Calculated properties

Ge(111), with one H on each top Ge atom, etch step (*Ge)SiH2Cl + HF(g) → *GeH + SiH2ClF(g) (HF breaking the last Si-Ge back bond), 1.25 nm² cell by r2SCAN+rVV10 (remark: its k-points omit Γ, so the gap may be too wide) -> E_LUMO − E_vac of the slab (after the step, any gaseous product desorbed) -3.20 eV
the reaction CH3OH* → CH3O* + H* on Rh(211) precovered with 5.6 Cl per nm², 1.07 nm² cell by harmonic transition-state theory on r2SCAN+rVV10//rev-vdW-DF2 (remark: the same calculation in rev-vdW-DF2 missed its lab check on clean surfaces' barriers; any barrier to entering the layer is left out; the slab's lower magnetic state isn't used) -> log10 of the reactive sticking probability at 300 °C, assuming no blocking by the layer -3.1
Ir (Fm-3m, no. 225), brittle cleavage along a (111) sheet of Ge solutes occupying Ir lattice sites, 3.91 Ge per nm² or 1 per 4 primitive cells of the plane, neutral cell, cut between atomic planes 2.22 Å apart by r2SCAN (remark: this method missed its lab check) -> change in relaxed ideal work of fracture per Ge atom (energy at the new surface minus that in the bulk, negative if embrittling) -1.11 eV, relaxed (W_sep − W_sep,pure)/W_sep,pure -13.8 %
HfSi2 (Cmcm), free-standing 1.3 nm diameter [001] nanowire, 30 atoms per repeat, as Hf10Si20, 300 K, current along the wire by PBEsol + non-self-consistent spin-orbit coupling on rescaled r2SCAN geometries (remark: not checked against measurements) -> ballistic conductance at E − E_F = -0.2 eV 4.58 G₀, ballistic conductance at E − E_F = -0.1 eV 4.15 G₀, ballistic conductance at E − E_F = +0.1 eV 6.26 G₀, ballistic conductance at E − E_F = +0.2 eV 7.15 G₀
Ta(CH2)(CH3)2Cl2 + H2O abstraction channel of the gas-phase Ta(CH3)3Cl2 + OH reaction by PW6B95-D3(BJ)//ωB97X-D3(BJ) (remark: the same calculation in ωB97M-V missed its lab check on transition metals' reaction enthalpies) -> ΔH_r(T = 298 K) -85.1 kJ/mol
aqueous conversion of [Ce(C2H3O2)2(OH)(H2O)3] (distorted dodecahedral, doublet, ligand bound by 4 carboxyl O) to [Ce(C2H3O2)2(OH)(H2O)2] (pentagonal bipyramidal, doublet, ligand bound by 4 carboxyl O), balanced by liquid water; ligand, in any protonation state: acetate by PBE0-D3(BJ)/SMD//B3LYP-D4 with no outer waters (remark: not checked against measurements) -> standard Gibbs energy change at 25 °C 0.3 kJ/mol
anatase TiO2(001) after fluorination to 4.7 terminal F per nm², etch step HCl(g) → Cl (on 1 Ti) + H (on 1 O), with the surface's Ti-F formed (HCl splitting its H-Cl bond, starting over Ti and O), 1.28 nm² cell by ωB97M-V//r2SCAN+rVV10 (remark: not checked against measurements) -> reaction barrier with respect to the adsorbed reactant 0.25 eV, ΔE_TS (relative to the separated reactants) 0.03 eV, activation energy of the reverse reaction 0.65 eV, overall activation energy, taken as the largest climb from any state to a later one 0.25 eV
polar orthorhombic (Pca21) HfO2 with Sr on 6.25% of the cation sites and Mo on 6.25% of the cation sites, stress-free, one quasi-random Hf28Sr2Mo2O64 cell, uniform polarization reversal with oxygen crossing the cation planes, through Pbcm by r2SCAN+rVV10 (remark: not checked against measurements) -> ferroelectric switching energy barrier 137.5 meV per formula unit, E_reversed − E_initial (dopants fixed in place) 3.8 meV per formula unit, spontaneous polarization P_s (half the switched charge along c) 68.6 μC cm⁻²
monoclinic ZrO2 (P21/c), Y on Zr's site next to a vacancy of O, charge 0, spin 1/2, on the O site with 3 Zr at a mean 2.09 Å, about C1 symmetry, nucleus: O with 4 Zr at 2.09 to 2.27 Å, 4.99 Å from the atom with the most spin by DD-PBE0 on HSE06 geometries -> isotropic part of the ¹⁷O hyperfine tensor -6.42 MHz, anisotropic ¹⁷O hyperfine coupling constant b (A∥ = a + 2b) -1.38 MHz, eQV_zz/h at the ¹⁷O nucleus -0.72 MHz, integrated spin magnetization in the atom's Voronoi volume 0.009 electrons
O vacancy with added 2 F near the interface of SiO2 on the polar faces of 4H-SiC (model 3), 0.8 Å into the amorphous SiO2 from interface 1, the Si face, (0001), of 4H-SiC against SiO2 by HISS (remark: one site in one model; not checked against measurements) -> E_bind(2 F) referenced to free atoms, positive for binding, q = 0 for both initial and final states 10.14 eV, binding energy (positive if bound) relative to 2 free F atoms (Fermi level at the VBM of 4H-SiC) 10.07 eV, binding energy (positive if bound) relative to 2 free F atoms (Fermi level at mid-gap of 4H-SiC) 10.14 eV, binding energy (positive if bound) relative to 2 free F atoms (Fermi level at the CBM of 4H-SiC) 10.14 eV
SiGe:Mn (F-43m, N_Mn = 3.7×10²⁰ cm⁻³, 1.56% of Ge sites), ordered alloy, periodic array of neutral dopants, at the undoped r2SCAN lattice, no spin-orbit coupling by LAK on r2SCAN geometries (remark: not checked against measurements; its carriers are neither clearly free nor bound; the valence band edge is ill-defined) -> theoretical mean energy of the lowest majority-spin impurity band in the gap above the valence band edge 0.08 eV, theoretical lowest majority-spin in-gap impurity band, lower edge relative to the valence band maximum -0.05 eV, theoretical top of the lowest majority-spin impurity-derived gap band above E_v 0.58 eV, occupied fraction of the lowest majority-spin defect band in the energy gap 91 %, manganese share of the lowest majority-spin impurity-derived band in the band gap 31 %, percentage of the lowest majority-spin in-gap impurity band on the neighbors of Mn 24 %
the aqueous cleavage of the Si-H bond of Si(OH)-H on an edge of a ten-atom cage cut from silicon and capped with H, as on a (100) face (a cluster model of silicon) by F⁻ with NH4⁺, 3 further explicit waters, etchant at 1 mol/L, its parts already together, associative path by r2SCAN-D4/SMD//B3LYP-D4 (remark: this method missed its lab check) -> activation free energy at 25 °C (largest rise from the reactants or any earlier minimum) 57.4 kJ/mol, log10 of the reaction rate per bond in 1/s from the Eyring equation at 25 °C with the preassociated etchant complex at 1 M 2.7
beta-Ga2O3, Ti_Ga–F_O center, charge +1, spin 1/2, on the O site with 3 Ga at a mean 1.91 Å and the Ga site with 6 O at a mean 2.00 Å, about C1 symmetry, nucleus: Ti with 5 O at 1.95 to 2.14 Å and 1 F at 2.14 Å, part of the defect and with the most spin by DD-PBE0 on HSE06 geometries (remark: not checked against measurements) -> quadrupole coupling constant eQV_zz/h for titanium-47 -32.4 MHz
Sc2O3 glass, one Ne atom by r2SCAN on r2SCAN+rVV10 geometries (remark: not checked against measurements; a learned potential made the glass; in some cells one of the path's saddles is unconfirmed, so the barrier may be too low, or a lower path may be missing, or the gas only turns or shifts at the saddle) -> permeation energy barrier ΔE_perm (top of the easiest pathway through the glass, with the free gas as zero), median value for 5 cells 2.72 eV, median diffusion barrier over 5 cells (highest point on the lowest-barrier path through the glass, relative to the lowest-energy site) 1.79 eV
amorphous indium gallium zinc oxide with an atomic ratio of In:Ga:Zn = 3:1:1, In atom (bonded to 6 O at 2.07 to 2.53 Å), defect-free, quenched sample 6 by r2SCAN (remark: such values missed their lab check, which had only other elements; a learned potential made the glass) -> ¹¹⁵In quadrupolar coupling constant C_Q -239 MHz, EFG tensor asymmetry 0.78
monoclinic HfO2 (P2_1/c, no. 14), S_O, charge +2, at a 3-fold site of O, C1 symmetry by r2SCAN -> sulfur–oxygen bond distance in the defect center 1.713 Å, net spin magnetic moment 0 μB
Si(100)-(2×1), with one F on each dimer atom, one impact of a neutral 25 eV Xe atom, incident along the normal, aimed at a point 0.1 Å from the highest Si atom, on a line that passes 0.59 Å from F 1.5 Å above the top and 0.10 Å from Si at the top, slab at 0 K by RPBE on r2SCAN geometries (remark: not checked against measurements; one trajectory, not a mean) -> total-energy difference, final state (relaxed slab, departed species at rest) minus initial state (undisturbed slab, free projectile) 6.14 eV
gaseous Cu(NH2)2, name: diamidocopper by G0W0@ωB97X-D3(BJ)//ωB97X-D3(BJ) (remark: not checked against measurements) -> IE of occupied level 13, numbered from the top with degenerate levels merged 14.8 eV, IE of occupied level 14, numbered from the top with degenerate levels merged 15.9 eV, IE of occupied level 15, numbered from the top with degenerate levels merged 16.0 eV, IE of occupied level 16, numbered from the top with degenerate levels merged 25.4 eV, IE of occupied level 17, numbered from the top with degenerate levels merged 25.9 eV
Pb-substituted GaAs (F-43m, Ga-site dopant fraction 6.25%, dopant concentration 1.4×10²¹ cm⁻³), periodic array of neutral dopants, at the undoped r2SCAN lattice, no spin-orbit coupling by TASK on r2SCAN geometries (remark: not checked against measurements; its carriers are neither clearly free nor bound) -> theoretical mean position of the majority-spin Pb s level in the band gap with respect to the valence band top 1.25 eV, theoretical majority-spin Pb s in-gap band minimum relative to the VBM 0.88 eV, theoretical E_top(Pb s, majority spin, in gap) − E_VBM 1.38 eV, occupancy of the majority-spin Pb s-like gap state 91 %, localisation on Pb of the majority-spin Pb s defect level in the gap 27 %
α-cristobalite SiO2(101) with 4.9 single silanols per nm², I atom (bonded to Ta; one of 5 alike) of intact adsorbed TaI5, coverage 0.61 per nm² by r2SCAN ΔSCF on r2SCAN+rVV10 geometries (remark: its lab check passed, but had no case like this) -> E_B(I 3d5/2) (adsorbate-free surface E_vac = 0, calibrated to one experimental line) 625.26 eV
bixbyite In2O3 (Ia-3, no. 206), Mg_In–Ga_In center, charge 0, spin 1/2, on the In site with 6 O at a mean 2.18 Å and the In site with 6 O at a mean 2.19 Å, about C1 symmetry, nucleus: In with 6 O at 2.13 to 2.29 Å, 4.7 Å from the atom with the most spin by DD-PBE0 on HSE06 geometries (remark: a lower, rearranged state exists; the isotropic part lacks core polarization) -> isotropic hyperfine coupling constant a_iso for ¹¹⁵In -63.1 MHz, b(¹¹⁵In) (A∥ = a + 2b) 2.72 MHz
zinc-blende ZnS (F-43m, no. 216), v_S, charge +2, atom: Zn with 3 S at 2.25 Å, 2.9 Å from the defect by PBEsol ΔSCF on r2SCAN geometries (remark: such values missed their lab check, which had only other elements) -> Zn 2p BE shift vs. pristine crystal 1.29 eV
elementary step Si3H8(ads) + Cl(ads) → SiH3SiH2SiH2(ads) + HCl(ads) on Si-terminated NiSi2(111) at a precoverage of 8.7 Cl nm⁻², 1.15 nm² cell by optB88-vdW//rev-vdW-DF2 (remark: the same calculation in rev-vdW-DF2 missed its lab check on clean surfaces' barriers; the surface itself rearranges; the layer rearranges into a higher form than its reference, and a lower one may exist; the barrier may be too high, as the path starts above the reactants' lowest state; only an estimate, as no saddle converged) -> activation energy relative to the separately adsorbed reactants 2.60 eV, reverse barrier referenced to the products adsorbed separately 1.87 eV
amorphous indium gallium zinc oxide with an atomic ratio of In:Ga:Zn = 1:1:4, O atom (bonded to 1 In, 1 Ga and 2 Zn at 1.84 to 2.19 Å), defect-free, quenched sample 5 by HSE06 on r2SCAN geometries (remark: such values missed their lab check; a learned potential made the glass) -> ¹⁷O quadrupole coupling constant (C_Q) 1.62 MHz